Simulation summary

According to DFT-r2SCAN, InMg6Ni2 (space group Immm, No. 71) has a mean Bader basin volume (Mg) of 8.2 Å³, a mean Bader basin volume (Ni) of 37.1 Å³ and a mean Bader basin volume (In) of 47.2 Å³.

According to DFT-r2SCAN, C2NbTa2 (space group C2/c, No. 15) has an interband ε2 (0.5 eV) of 32, an interband ε2 (0.75 eV) of 26, an interband ε2 (1 eV) of 22, an interband ε2 (1.25 eV) of 21, an interband ε2 (1.5 eV) of 23 and an interband ε2 (2 eV) of 22.

According to DFT-r2SCAN, Cu3SF2 (space group Imm2) has a plasma frequency of 2.92 eV, a rms Fermi velocity of 3.60 ×10⁵ m/s, a resistivity times mean free path of 21.6 ×10⁻¹⁶ Ω m², a lowest plasma frequency of 0.80 eV, a highest plasma frequency of 4.88 eV and a resistivity times mean free path along best axis of 7.89 ×10⁻¹⁶ Ω m².

According to r2SCAN+U, F4FeRb (space group P4/mmm, No. 123) has a distance to the next valence band of its spin of 0.85 eV.

At the DFT-r2SCAN level, Nb2WGa2 (space group P4/mbm) shows a colour CIELAB (L*) of 76, a colour CIELAB (a*) of -1, a colour CIELAB (b*) of 2 and a colour CIELAB (C*) of 2.

At the DFT-r2SCAN level, Al12CuSc4 (space group Im-3m, No. 229) shows a reflectance (450 nm) of 56 %, a reflectance (550 nm) of 63 %, a reflectance (633 nm) of 61 % and a reflectance (650 nm) of 61 %.

At the DFT-r2SCAN level, Ba2CaPt7B2 (space group R-3m) shows a permittivity at 633 nm (ε1) of -4.5 and a permittivity at 633 nm (ε2) of 16.

At the DFT-r2SCAN level, LaAu2Zn4 (space group Cmmm) shows a colour CIELAB (L*) of 83, a colour CIELAB (a*) of -2, a colour CIELAB (b*) of 0.00 and a colour CIELAB (C*) of 2.

At the DFT-r2SCAN level, BaPd4Sn12 (space group Im-3, No. 204) shows an electrons per atom (filled shells, Sn 5p) of 2.5 and a band centre from the Fermi level (filled shells, Sn 5p) of -2.65 eV.

According to r2SCAN+U, F2Mn3O4 (space group P1, No. 1) has an energy above hull of 42 meV/atom and a density of 4.70 g/cm³.

According to r2SCAN+rVV10 shifted to the HSE06 gap, Br4Cs2Hg (space group Pnma, No. 62) has a refractive index at 589 nm (along a) of 1.89, a refractive index at 589 nm (along b) of 1.88 and a refractive index at 589 nm (along c) of 1.84.

According to DFT-r2SCAN, BaPdPtGe2 (space group I-4m2) has a width of hyperbolic range of 0.00 eV and a mean interband ε2 from 800 to 2500 nm of 17.